Task: estimate the transition-state theory with Eckart tunneling on PW6B95-D3(BJ)//ωB97X-D3(BJ) result for the gas-phase formation of Ga(CH<sub>3</sub>S)F<sub>2</sub> and HF from GaF<sub>3</sub> and CH<sub>3</sub>SH by protonolysis (remark: the same calculation in ωB97M-V missed its lab check on rates; overstated, as the saddle lies below the reactants).
Answer: log10 of the bimolecular rate constant in cm³/(molecule·s) at 100 °C (high-pressure limit) -9.5, log10 of the bimolecular rate constant in cm³/(molecule·s) at 200 °C (high-pressure limit) -9.8, log10 of the bimolecular rate constant in cm³/(molecule·s) at 300 °C (high-pressure limit) -10.3 and log10 of the bimolecular rate constant in cm³/(molecule·s) at 400 °C (high-pressure limit) -10.7